Relaxed structures from a DFT study of these cases:
- an O vacancy with added 2 H near the interface of amorphous HfO2 on amorphous SiO2
- an O vacancy near the interface of amorphous HfO2 on amorphous SiO2

They can include metastable forms and reference structures, such as a clean host or a free molecule. Learned potentials proposed many of the starting structures, and made any amorphous part.

A periodic cell (H2Hf40O149Si35, charge +2), relaxed in r2SCAN:
226
Lattice="11 0 0 0 11 0 0 0 24.3671" pbc="T T T"
Hf 8.068 7.346 0.131
Si 8.135 2.285 0.237
O 6.987 3.447 0.153
Hf 3.312 10.676 0.22
O 1.256 3.308 0.547
O 0.942 8.527 0.535
Hf 4.34 7.519 0.837
O 7.415 1.048 1.071
O 9.369 2.875 1.144
Hf 10.613 4.633 1.122
Hf 10.837 10.178 1.213
O 1.612 0.22 1.336
O 6.234 8.036 1.256
O 8.998 8.87 1.382
O 8.787 5.915 1.528
Hf 7.082 9.955 1.469
O 4.032 0.863 1.829
O 3.491 9.25 1.808
Hf 2.378 2.089 1.935
O 0.671 5.808 2.321
O 9.798 0.339 2.407
O 3.476 6.67 2.427
O 4.111 3.354 2.577
Hf 5.659 1.94 2.795
O 0.418 2.107 2.905
O 0.242 9.004 2.915
O 5.767 10.778 2.947
O 7.349 3.065 2.975
Hf 9.178 2.006 3.207
Hf 7.912 5.057 3.247
Hf 1.648 7.552 3.165
O 9.78 4.181 3.313
O 7.575 9.237 3.317
O 1.245 3.272 3.355
Hf 9.361 8.352 3.453
Hf 3.654 10.42 3.487
O 6.009 5.576 3.639
Hf 4.077 5.137 3.713
O 2.532 1.04 3.888
O 8.073 0.688 4.372
Hf 0.301 5.047 4.412
O 8.377 6.733 4.355
O 2.759 8.719 4.406
O 2.203 5.906 4.522
O 10.938 7.113 4.451
O 5.383 1.715 4.681
Hf 6.61 10.143 4.876
Hf 1.187 1.919 5.138
O 10.032 2.289 5.171
O 4.614 10.216 5.212
O 3.869 3.866 5.296
O 9.324 9.146 5.316
O 6.113 8.197 5.419
O 7.663 4.474 5.458
O 4.478 6.276 5.574
O 0.312 0.143 5.729
O 1.291 3.886 5.761
Hf 6.552 6.254 5.782
Hf 9.195 0.315 6.06
O 10.166 5.325 6.096
Hf 4.095 8.394 6.131
Hf 9.832 7.333 6.268
Hf 4.476 2.246 6.409
Hf 9.081 3.599 6.626
Hf 2.775 5.154 6.593
O 2.456 1.652 6.676
O 7.288 10.648 6.694
O 8.387 1.816 7.148
O 8.043 6.88 7.089
O 0.489 8.031 7.126
O 2.77 9.751 7.333
Hf 0.808 10.062 7.331
O 3.14 7.034 7.415
O 4.904 0.584 7.535
O 5.96 2.921 7.604
O 9.77 10.347 7.781
O 3.457 3.696 7.921
O 5.077 8.762 7.872
O 10.995 3.072 7.95
O 1.285 5.479 8.009
O 5.872 5.799 8.025
Hf 6.778 0.997 8.254
O 8.78 4.266 8.49
Hf 1.819 2.265 8.574
O 0.86 0.508 8.732
Hf 1.687 7.391 8.797
Hf 7.808 6.081 8.982
Hf 4.034 10.352 8.95
Hf 10.816 4.642 9.219
O 9.828 6.532 9.159
Hf 5.124 4.036 9.26
Hf 4.909 7.387 9.324
O 3.336 1.288 9.492
O 0.442 8.961 9.525
O 3.184 8.494 9.634
O 6.094 10.474 9.587
O 8.434 1.179 9.664
O 6.939 7.649 9.779
Hf 10.053 10.872 9.764
O 3.799 5.799 9.887
O 5.972 2.236 10.048
O 6.861 4.684 10.208
O 1.369 3.529 10.259
O 1.057 6.253 10.464
Hf 7.95 2.955 10.622
O 9.062 9.303 10.645
Hf 10.402 7.706 10.84
O 9.831 3.731 10.881
O 3.979 3.653 10.99
Hf 7.049 9.379 11.009
O 10.838 0.928 11.178
O 5.113 8.342 11.242
O 3.87 10.588 11.239
Hf 4.157 1.678 11.409
Hf 2.58 5.077 11.448
O 8.936 6.635 11.769
Hf 0.248 2.653 11.93
Si 4.169 9.299 12.172
O 7.353 10.924 12.156
O 2.377 1.953 12.386
O 7.831 2.464 12.476
O 0.358 7.864 12.511
O 5.407 1.574 12.887
O 1.042 4.385 12.94
O 7.23 8.175 12.905
O 3.452 5.936 12.976
O 2.942 8.645 12.982
Si 6.971 1.201 13.063
Si 8.369 7.016 13.22
O 5.222 9.734 13.359
O 1.803 10.789 13.712
Si 1.817 1.374 13.841
O 0.325 1.967 13.808
O 7.706 5.807 14.05
Si 0.031 7.592 14.062
Si 6.159 8.648 14.103
O 9.667 4.143 14.234
O 9.425 7.765 14.196
Si 2.239 9.359 14.274
Si 0.256 4.574 14.407
Si 4.279 6.069 14.355
O 5.351 7.301 14.383
O 7.34 0.912 14.599
O 5 4.631 14.572
O 0.413 6.152 14.631
O 0.932 8.636 14.874
O 2.781 1.845 15.021
Si 8.397 4.749 15.081
O 7.068 9.322 15.238
O 3.26 9.497 15.524
O 7.197 3.822 15.682
O 3.439 6.371 15.729
O 0.78 3.915 15.778
Si 7.436 10.833 15.779
Si 5.59 3.991 15.947
O 4.898 2.586 16.33
O 9.111 5.451 16.35
O 8.909 10.974 16.44
Si 3.427 1.952 16.503
H 1.241 10.548 16.571
O 0.07 1.55 16.806
O 6.311 0.127 16.884
Si 2.607 10.157 16.878
Si 0.816 2.982 17.095
O 3.479 0.495 17.199
O 5.162 5.006 17.159
Si 4.205 6.328 17.168
O 2.399 2.824 17.41
O 5.223 7.572 17.445
Si 9.828 0.764 17.509
Si 8.887 5.812 17.901
O 7.604 6.734 18.023
O 2.561 9.086 18.066
O 9.013 1.91 18.343
Si 5.907 10.43 18.276
O 0.068 3.571 18.421
O 3.12 6.473 18.364
O 10.171 6.616 18.448
H 4.594 9.869 18.372
Si 6.422 7.643 18.543
O 6.919 9.181 18.61
O 10.336 10.681 18.608
O 8.634 4.481 18.785
Si 9.612 3.237 19.075
Si 2.637 7.855 19.089
O 6.094 0.548 19.413
O 1.204 7.615 19.728
Si 10.656 7.257 19.835
O 5.942 7.112 20.01
Si 9.891 10.231 20.096
O 9.851 8.621 20.2
O 3.64 8.311 20.296
O 8.46 10.838 20.517
Si 7.043 0.58 20.688
O 9.668 3.006 20.698
O 7.213 2.14 21.016
O 10.436 6.175 21.044
Si 4.778 7.468 21.074
O 10.986 10.85 21.131
O 4.035 6.15 21.646
Si 8.428 2.904 21.73
O 6.265 10.865 21.916
O 7.87 4.348 22.209
O 5.462 8.352 22.284
O 1.056 7.456 22.538
Si 0.436 0.274 22.6
O 0.98 1.816 22.62
Si 10.675 6.54 22.6
O 2.609 4.035 22.693
O 5.22 4.132 22.766
Si 3.891 5.058 22.834
Si 6.138 9.669 22.949
O 1.743 10.232 22.986
O 8.735 2.06 23.109
O 9.449 7.411 23.158
Si 6.684 4.517 23.31
Si 1.96 2.784 23.483
Si 1.666 8.582 23.477
O 10.797 5.307 23.663
O 6.739 6.028 23.845
O 3.264 8.571 23.769
O 7.491 9.282 23.755
O 10.409 10.917 23.771
O 3.064 1.776 24.156
O 3.849 5.866 24.231
O 5.294 10.265 24.251

A periodic cell (H2Hf40O149Si35, charge +4), relaxed in r2SCAN:
226
Lattice="11 0 0 0 11 0 0 0 24.3671" pbc="T T T"
Hf 7.969 7.411 0.091
Si 8.006 2.376 0.172
O 7.06 3.711 0.154
Hf 3.231 10.816 0.196
O 0.675 8.746 0.483
O 1.175 3.307 0.649
O 7.032 1.248 0.895
Hf 4.245 7.646 0.908
O 9.326 2.803 1.065
Hf 10.537 4.674 1.087
O 6.164 8.096 1.209
O 1.562 0.302 1.289
O 8.697 5.832 1.377
O 8.963 8.712 1.409
Hf 10.775 10.369 1.365
Hf 7.239 10.118 1.479
O 3.906 0.911 1.875
O 3.338 9.278 1.893
O 9.007 0.145 2.051
Hf 2.156 2.113 2.142
O 0.599 5.844 2.357
O 4.079 3.376 2.539
O 3.373 6.713 2.522
Hf 5.61 1.973 2.654
O 7.347 2.995 2.935
O 5.79 10.837 2.913
O 0.183 1.49 2.995
Hf 7.82 4.967 3.037
O 0.186 9.102 2.996
Hf 9.233 1.907 3.11
O 9.749 4.154 3.198
Hf 1.616 7.654 3.304
O 7.525 9.22 3.34
Hf 9.286 8.304 3.426
O 5.91 5.503 3.541
Hf 3.699 10.457 3.49
O 1.556 3.473 3.696
Hf 3.947 5.078 3.673
O 2.514 0.978 3.956
O 8.254 6.657 4.173
Hf 0.29 5 4.304
O 8.184 0.65 4.421
O 10.888 7.12 4.457
O 2.754 8.759 4.533
O 5.393 1.732 4.617
O 2.134 5.917 4.73
Hf 6.646 10.215 4.849
Hf 1.106 1.89 5.058
O 10.005 2.392 5.178
O 4.649 10.256 5.246
O 3.853 3.914 5.378
O 7.535 4.433 5.357
O 6.154 8.268 5.44
O 9.264 9.064 5.361
Hf 6.591 6.304 5.539
O 4.507 6.35 5.561
O 0.27 0.124 5.713
O 10.139 5.299 5.986
Hf 9.197 0.332 6.131
O 1.171 3.778 6.214
Hf 4.181 8.44 6.154
Hf 4.53 2.226 6.332
Hf 9.906 7.356 6.281
Hf 8.958 3.663 6.458
O 2.513 1.613 6.638
Hf 2.899 5.275 6.642
O 7.302 10.7 6.725
O 8.069 6.756 6.993
O 8.479 1.857 7.228
O 0.54 8.129 7.151
Hf 0.847 10.168 7.332
O 0.378 3.339 7.394
O 2.779 9.709 7.494
O 4.93 0.618 7.594
O 6.004 2.919 7.613
O 3.345 7.054 7.574
O 9.823 10.309 7.835
O 5.158 8.816 7.918
O 3.508 3.741 7.987
O 1.316 5.658 7.951
O 5.872 5.764 8.143
Hf 6.827 1.018 8.269
O 9.024 4.284 8.413
Hf 2.061 2.25 8.556
O 0.785 0.701 8.693
Hf 1.771 7.549 8.8
Hf 7.853 6.045 8.905
Hf 4.143 10.335 9.001
Hf 10.93 4.794 9.152
O 9.88 6.59 9.182
Hf 5.199 4.031 9.284
Hf 4.987 7.371 9.312
O 3.399 1.267 9.568
O 0.519 9.042 9.63
O 6.206 10.473 9.613
O 8.504 1.161 9.702
O 7.032 7.625 9.752
O 3.282 8.508 9.755
Hf 10.125 10.867 9.812
O 3.903 5.802 10.001
O 6.028 2.232 10.114
O 1.414 3.541 10.151
O 7.012 4.626 10.168
O 1.123 6.278 10.422
Hf 8.083 2.935 10.629
O 9.145 9.301 10.723
O 9.953 3.747 10.839
Hf 10.47 7.707 10.892
Hf 7.125 9.342 10.992
O 3.997 3.637 11.05
O 10.903 0.92 11.258
O 5.225 8.322 11.29
O 4.013 10.606 11.291
Hf 4.309 1.683 11.475
Hf 2.675 5.126 11.465
O 8.965 6.659 11.773
Hf 0.374 2.673 11.868
Si 4.239 9.277 12.178
O 7.35 10.86 12.2
O 2.502 1.883 12.473
O 7.975 2.421 12.477
O 0.429 7.688 12.59
O 2.948 8.668 12.938
O 5.532 1.612 12.989
O 1.104 4.395 12.961
O 3.564 5.974 13.037
O 7.245 8.113 13.023
Si 7.091 1.185 13.07
Si 8.402 6.946 13.238
O 5.212 9.672 13.452
O 1.585 10.719 13.701
O 0.43 2.083 13.835
Si 1.827 1.29 13.855
O 7.748 5.66 13.963
Si 0.075 7.444 14.141
O 9.465 7.643 14.247
Si 6.2 8.646 14.176
Si 2.176 9.327 14.209
Si 4.317 6.032 14.44
O 9.754 4.067 14.523
Si 0.37 4.443 14.483
O 7.55 0.89 14.586
O 5.081 4.62 14.657
O 5.383 7.316 14.702
O 0.466 6.031 14.772
O 0.983 8.521 14.93
O 2.825 1.431 15.14
Si 8.42 4.761 15.146
O 7.014 9.36 15.376
O 3.243 9.533 15.446
O 1.069 3.805 15.819
O 7.248 3.801 15.79
O 3.39 6.189 15.805
Si 7.583 10.858 15.791
Si 5.644 3.882 15.985
O 4.968 2.433 16.241
O 8.871 5.755 16.336
H 5.468 7.463 16.354
Si 3.552 1.766 16.519
O 9.041 10.867 16.47
O 0.143 1.47 16.79
O 6.57 0.408 16.926
Si 2.802 9.995 16.919
H 1.546 10.713 16.997
Si 0.918 2.862 17.126
O 4.014 0.215 17.307
O 5.035 4.715 17.282
Si 4.044 5.987 17.267
O 5.223 7.23 17.299
Si 9.863 0.783 17.526
O 2.492 2.476 17.502
Si 8.823 6.031 17.912
O 2.991 8.862 17.998
Si 5.599 10.86 18.036
O 9.011 2.013 18.187
O 7.642 7.127 18.191
O 5.953 9.318 18.334
O 0.115 3.543 18.375
O 10.156 6.754 18.417
O 3.145 6.341 18.541
Si 6.248 7.757 18.575
O 8.649 4.611 18.67
O 10.358 10.802 18.712
Si 9.593 3.324 18.982
Si 2.657 7.796 19.172
O 5.647 0.619 19.421
O 1.14 7.811 19.566
Si 10.617 7.376 19.829
O 5.77 7.197 19.984
Si 9.703 10.321 20.119
O 8.124 10.735 20.121
O 9.786 8.712 20.218
O 3.524 8.315 20.426
Si 6.818 0.585 20.571
O 9.547 3.077 20.594
O 7.142 2.128 20.797
O 10.468 6.262 20.999
Si 4.696 7.508 21.199
O 10.532 0.048 21.294
Si 8.277 2.94 21.606
O 4.009 6.157 21.715
O 6.178 10.9 21.872
O 7.663 4.372 22.025
O 5.421 8.421 22.32
O 0.971 7.577 22.535
Si 10.622 6.619 22.588
Si 0.241 0.418 22.691
O 0.827 1.947 22.663
O 2.496 4.133 22.808
O 5.111 4.139 22.876
O 1.561 10.356 22.911
O 8.523 2.121 23.005
Si 3.809 5.103 22.952
Si 6.071 9.763 22.994
O 9.334 7.431 23.077
Si 6.607 4.624 23.241
Si 1.875 2.831 23.548
Si 1.498 8.747 23.487
O 10.778 5.377 23.637
O 6.656 6.163 23.645
O 3.095 8.701 23.827
O 7.458 9.419 23.766
O 10.303 0.111 23.937
O 3.016 1.802 24.065
O 5.182 10.336 24.234
O 3.792 5.976 24.303

A periodic cell (H2Hf40O149Si35), relaxed in r2SCAN:
226
Lattice="11 0 0 0 11 0 0 0 24.3671" pbc="T T T"
O 7.06 3.696 0.13
Si 8.009 2.37 0.206
Hf 8.045 7.363 0.168
Hf 3.332 10.774 0.207
O 1.222 3.275 0.57
O 0.825 8.746 0.598
O 7.03 1.254 0.929
Hf 4.345 7.616 0.888
O 9.331 2.79 1.091
Hf 10.607 4.618 1.148
O 6.259 8.033 1.232
O 1.668 0.28 1.273
O 9.045 8.712 1.415
Hf 10.842 10.429 1.422
O 8.736 5.831 1.492
Hf 7.27 10.089 1.486
O 4.008 0.903 1.855
O 3.464 9.291 1.859
O 9.012 0.143 2.002
Hf 2.256 2.114 2.067
O 0.668 5.867 2.278
O 4.167 3.385 2.514
O 3.462 6.721 2.466
Hf 5.665 1.961 2.694
O 0.166 1.363 2.91
O 5.843 10.801 2.929
O 7.389 3.014 2.977
O 0.208 9.139 3.022
Hf 9.247 1.882 3.12
O 9.828 4.124 3.229
Hf 7.915 4.971 3.211
Hf 1.635 7.631 3.206
O 7.547 9.14 3.314
O 1.514 3.451 3.405
Hf 9.341 8.285 3.421
Hf 3.737 10.46 3.487
O 5.993 5.507 3.622
Hf 4.024 5.1 3.664
O 2.561 1.015 3.912
Hf 0.4 4.981 4.332
O 8.356 6.665 4.334
O 8.18 0.596 4.375
O 10.927 7.094 4.402
O 2.765 8.761 4.448
O 5.373 1.699 4.626
O 2.205 5.98 4.577
Hf 6.676 10.106 4.855
Hf 1.133 1.964 4.992
O 10.012 2.317 5.168
O 4.686 10.186 5.215
O 3.896 3.888 5.307
O 9.29 9.089 5.323
O 7.655 4.42 5.438
O 6.155 8.174 5.443
O 4.491 6.29 5.561
O 0.299 0.152 5.693
Hf 6.557 6.223 5.695
O 1.292 3.87 5.817
O 10.193 5.288 6.031
Hf 9.214 0.326 6.082
Hf 4.128 8.371 6.116
Hf 9.846 7.292 6.222
Hf 4.467 2.208 6.333
O 2.444 1.639 6.604
Hf 9.093 3.607 6.572
Hf 2.772 5.153 6.574
O 7.307 10.641 6.704
O 8.06 6.794 7.056
O 0.485 8.025 7.122
O 8.393 1.822 7.156
Hf 0.834 10.066 7.244
O 2.787 9.72 7.332
O 3.171 7.02 7.442
O 4.899 0.567 7.526
O 5.939 2.891 7.58
O 9.809 10.305 7.772
O 3.442 3.687 7.924
O 5.093 8.753 7.878
O 0.008 3.041 7.992
O 1.274 5.494 8.018
O 5.847 5.768 8.05
Hf 6.779 0.98 8.226
Hf 1.839 2.247 8.484
O 8.804 4.242 8.48
O 0.899 0.465 8.69
Hf 1.689 7.399 8.789
Hf 7.801 6.035 8.943
Hf 4.031 10.34 8.931
Hf 5.127 4.007 9.225
Hf 10.832 4.624 9.217
O 9.806 6.497 9.219
Hf 4.914 7.368 9.309
O 3.336 1.278 9.488
O 3.195 8.485 9.649
O 0.44 8.935 9.569
O 6.102 10.454 9.585
O 8.45 1.123 9.655
Hf 10.104 10.813 9.738
O 6.951 7.607 9.785
O 3.802 5.789 9.905
O 5.98 2.205 10.035
O 6.879 4.635 10.189
O 1.4 3.528 10.259
O 1.073 6.257 10.479
Hf 7.977 2.912 10.582
O 9.072 9.273 10.648
O 9.848 3.699 10.885
Hf 10.408 7.671 10.863
O 4.003 3.64 10.991
Hf 7.063 9.358 10.98
O 10.87 0.897 11.152
O 3.881 10.577 11.239
O 5.136 8.326 11.256
Hf 4.185 1.666 11.379
Hf 2.596 5.063 11.425
Hf 0.287 2.626 11.883
O 8.968 6.629 11.868
Si 4.184 9.29 12.166
O 7.348 10.881 12.171
O 2.406 1.927 12.385
O 7.848 2.428 12.444
O 0.365 7.884 12.541
O 5.422 1.559 12.884
O 1.028 4.365 12.938
Si 6.983 1.181 13.048
O 3.452 5.911 12.993
O 7.242 8.19 12.952
O 2.957 8.634 12.982
Si 8.388 7.05 13.294
O 5.208 9.738 13.377
O 1.787 10.767 13.726
Si 1.82 1.356 13.827
O 0.333 1.956 13.784
O 7.723 5.856 14.15
Si 0.045 7.591 14.085
Si 6.149 8.663 14.121
O 9.647 4.127 14.269
O 9.447 7.814 14.262
Si 2.262 9.345 14.275
Si 0.243 4.549 14.394
Si 4.281 6.067 14.361
O 5.337 7.314 14.401
O 7.368 0.914 14.595
O 5.03 4.642 14.591
O 0.387 6.13 14.628
O 0.988 8.591 14.91
O 2.774 1.823 15.022
Si 8.413 4.761 15.136
O 7.027 9.349 15.283
O 3.289 9.513 15.522
O 7.208 3.837 15.737
O 3.439 6.349 15.743
O 0.777 3.901 15.774
Si 7.484 10.851 15.787
Si 5.595 3.983 15.963
O 4.908 2.562 16.304
O 9.155 5.439 16.402
O 8.984 10.947 16.409
Si 3.431 1.95 16.494
H 1.255 10.54 16.557
O 0.117 1.53 16.819
Si 2.619 10.156 16.874
O 6.452 0.212 16.964
Si 0.832 2.979 17.094
O 3.474 0.504 17.214
O 5.122 4.955 17.193
Si 4.188 6.293 17.19
O 2.421 2.846 17.399
Si 9.862 0.75 17.508
O 5.231 7.509 17.471
Si 8.916 5.808 17.95
O 7.606 6.692 18.055
O 2.554 9.078 18.053
H 4.645 9.771 18.085
Si 5.922 10.388 18.241
O 9.022 1.914 18.29
O 0.084 3.551 18.428
O 3.094 6.468 18.374
O 10.181 6.634 18.503
Si 6.423 7.604 18.572
O 6.926 9.14 18.588
O 10.349 10.705 18.652
O 8.661 4.47 18.817
Si 9.623 3.209 19.076
Si 2.648 7.866 19.099
O 5.912 0.392 19.494
O 1.224 7.649 19.765
Si 10.676 7.283 19.891
O 5.952 7.105 20.049
Si 9.853 10.26 20.136
O 9.867 8.649 20.23
O 3.687 8.344 20.257
O 8.368 10.804 20.436
Si 6.967 0.559 20.684
O 9.648 2.946 20.689
O 7.177 2.14 20.852
O 10.478 6.202 21.09
Si 4.789 7.515 21.108
O 10.852 10.925 21.225
Si 8.347 2.893 21.663
O 4.008 6.228 21.694
O 6.29 10.961 22.017
O 7.803 4.36 22.061
O 5.466 8.451 22.267
O 0.972 1.885 22.611
O 1.016 7.524 22.646
Si 0.405 0.35 22.672
O 5.202 4.186 22.747
Si 10.655 6.585 22.661
O 2.589 4.117 22.766
Si 3.884 5.126 22.89
Si 6.157 9.722 23.012
O 1.711 10.299 22.965
O 8.556 2.068 23.06
O 9.4 7.439 23.144
Si 6.683 4.632 23.211
Si 1.973 2.809 23.508
O 6.738 6.164 23.628
Si 1.588 8.696 23.567
O 10.775 5.331 23.691
O 3.193 8.632 23.831
O 7.532 9.358 23.789
O 10.441 0.054 23.904
O 3.113 1.802 24.076
O 3.897 5.934 24.28
O 5.281 10.247 24.293

A periodic cell (H2Hf40O149Si35), relaxed in r2SCAN:
226
Lattice="11 0 0 0 11 0 0 0 24.3671" pbc="T T T"
O 7.024 3.688 0.063
Hf 7.967 7.364 0.147
Si 7.971 2.362 0.151
Hf 3.271 10.773 0.189
O 0.723 8.744 0.523
O 1.162 3.279 0.573
O 6.992 1.252 0.893
Hf 4.27 7.609 0.863
O 9.284 2.789 1.051
Hf 10.559 4.622 1.147
O 1.587 0.274 1.244
O 6.178 8.058 1.183
O 8.98 8.733 1.38
Hf 7.236 10.104 1.448
Hf 10.777 10.397 1.362
O 8.674 5.856 1.51
O 3.954 0.896 1.847
O 3.42 9.296 1.842
O 8.974 0.152 1.982
Hf 2.189 2.09 2.064
O 0.64 5.856 2.278
O 4.154 3.392 2.516
O 3.429 6.707 2.458
Hf 5.631 1.964 2.678
O 0.144 1.4 2.91
O 5.821 10.803 2.904
O 7.358 3.013 2.968
O 0.174 9.114 2.975
Hf 9.225 1.886 3.105
O 9.805 4.117 3.217
Hf 7.889 4.971 3.23
Hf 1.617 7.625 3.226
O 7.512 9.135 3.287
O 1.513 3.446 3.423
Hf 9.304 8.273 3.394
Hf 3.72 10.454 3.483
O 5.978 5.507 3.643
Hf 4.01 5.093 3.674
O 2.526 0.991 3.911
Hf 0.389 4.971 4.33
O 8.344 6.664 4.349
O 8.178 0.598 4.372
O 10.914 7.093 4.395
O 2.754 8.758 4.453
O 5.345 1.689 4.614
O 2.192 5.974 4.587
Hf 6.675 10.105 4.844
Hf 1.127 1.966 5.011
O 10.009 2.327 5.18
O 4.684 10.178 5.209
O 3.893 3.882 5.321
O 9.271 9.092 5.293
O 7.656 4.42 5.464
O 6.163 8.174 5.464
O 4.49 6.29 5.578
O 0.297 0.151 5.702
Hf 6.554 6.221 5.737
O 1.285 3.872 5.832
O 10.193 5.293 6.034
Hf 9.212 0.327 6.084
Hf 4.139 8.371 6.137
Hf 9.849 7.306 6.206
Hf 4.47 2.197 6.341
O 2.448 1.637 6.621
Hf 9.105 3.613 6.592
Hf 2.768 5.146 6.589
O 7.304 10.646 6.698
O 8.086 6.803 7.08
O 0.481 8.03 7.122
O 8.402 1.823 7.169
Hf 0.841 10.07 7.258
O 3.154 7.024 7.429
O 2.795 9.707 7.374
O 4.899 0.558 7.553
O 5.948 2.881 7.583
O 9.816 10.306 7.778
O 3.458 3.676 7.941
O 5.104 8.725 7.906
O 0.045 3.044 8.036
O 1.291 5.495 8.052
O 5.883 5.777 8.058
Hf 6.787 0.975 8.24
Hf 1.868 2.24 8.523
O 8.836 4.235 8.518
O 0.906 0.468 8.703
Hf 1.709 7.409 8.789
Hf 7.847 6.048 8.964
Hf 4.048 10.326 8.971
Hf 5.158 4.004 9.236
Hf 10.869 4.622 9.268
O 9.844 6.493 9.281
Hf 4.951 7.37 9.372
O 3.35 1.243 9.548
O 0.478 8.948 9.567
O 6.117 10.438 9.609
O 8.478 1.123 9.655
O 3.23 8.467 9.686
O 6.98 7.598 9.838
Hf 10.121 10.821 9.75
O 3.856 5.765 9.903
O 6.019 2.202 10.042
O 6.91 4.641 10.196
O 1.448 3.523 10.299
O 1.138 6.28 10.521
Hf 8.035 2.932 10.56
O 9.114 9.266 10.662
O 9.91 3.686 10.926
Hf 10.497 7.696 10.915
O 4.043 3.623 11.014
Hf 7.103 9.358 11.01
O 10.898 0.893 11.176
O 5.172 8.335 11.349
O 3.931 10.568 11.348
Hf 4.246 1.652 11.425
Hf 2.66 5.064 11.449
Hf 0.351 2.602 11.938
O 9.087 6.633 11.914
O 7.414 10.904 12.158
Si 4.264 9.309 12.306
O 2.466 1.881 12.44
O 7.907 2.462 12.426
O 0.44 7.996 12.599
O 5.505 1.567 12.926
O 3.616 5.954 12.936
Si 7.076 1.205 13.045
O 1.122 4.354 12.985
O 7.355 8.208 12.982
O 3.075 8.689 13.212
Si 8.495 7.06 13.329
O 5.34 9.765 13.475
O 0.409 1.939 13.839
Si 1.923 1.412 13.937
O 7.787 5.856 14.131
Si 0.151 7.654 14.144
O 2.003 10.832 14.076
Si 6.309 8.693 14.188
O 9.727 4.152 14.3
Si 4.402 6.092 14.335
O 9.539 7.818 14.319
Si 0.325 4.582 14.434
O 5.476 7.34 14.479
Si 2.411 9.367 14.549
O 7.571 0.94 14.562
O 5.102 4.641 14.598
O 0.494 6.166 14.619
O 1.071 8.623 15.041
O 2.874 2.055 15.055
Si 8.463 4.773 15.137
O 7.265 9.417 15.289
O 3.442 6.341 15.641
Si 7.984 10.872 15.681
O 0.822 3.944 15.834
O 7.255 3.865 15.766
O 3.452 9.422 15.793
Si 5.635 3.971 15.983
O 9.577 10.977 16.035
O 5.027 2.507 16.366
O 9.166 5.51 16.388
Si 3.488 2.013 16.55
H 5.356 10.475 16.723
O 0.511 1.504 16.924
O 7.437 0.299 17.135
Si 4.088 6.258 17.13
Si 0.997 3.053 17.169
O 5.048 4.936 17.179
O 3.287 0.572 17.255
Si 3.373 9.957 17.335
Si 10.157 0.721 17.382
O 5.101 7.495 17.42
O 2.597 3.032 17.453
Si 8.824 5.787 17.933
Si 6.245 10.519 17.879
O 7.445 6.573 18.034
O 2.18 9.097 18.044
O 9.271 1.904 18.096
O 2.943 6.478 18.255
H 4.383 9.659 18.344
O 6.809 9.092 18.415
O 0.185 3.605 18.475
O 10.012 6.679 18.529
Si 6.303 7.571 18.504
O 10.401 10.626 18.56
O 8.67 4.394 18.729
Si 9.693 3.18 19.002
Si 2.462 7.838 19.046
O 5.891 0.373 19.209
O 1.114 7.501 19.794
Si 10.546 7.269 19.919
O 5.844 7.146 20.001
Si 9.832 10.28 20.042
O 3.539 8.303 20.184
O 8.325 10.82 20.211
O 9.824 8.68 20.252
Si 6.891 0.506 20.476
O 9.577 2.868 20.605
O 7.086 2.075 20.758
O 10.314 6.196 21.116
Si 4.659 7.51 21.052
O 10.765 10.988 21.166
Si 8.263 2.829 21.568
O 3.91 6.201 21.633
O 6.221 10.816 21.766
O 7.717 4.3 21.956
O 5.328 8.41 22.245
Si 0.331 0.36 22.624
O 0.909 1.893 22.601
O 0.963 7.503 22.604
O 5.141 4.185 22.704
Si 10.582 6.593 22.668
O 2.523 4.112 22.758
Si 3.82 5.12 22.849
Si 6.069 9.706 22.907
O 1.634 10.297 22.903
O 8.479 2.038 22.991
Si 6.638 4.609 23.137
O 9.365 7.484 23.176
Si 1.907 2.811 23.507
Si 1.514 8.699 23.511
O 6.734 6.141 23.553
O 10.704 5.338 23.694
O 7.429 9.354 23.729
O 3.11 8.64 23.824
O 10.368 0.054 23.856
O 3.043 1.806 24.082
O 5.194 10.333 24.137
O 3.855 5.941 24.232
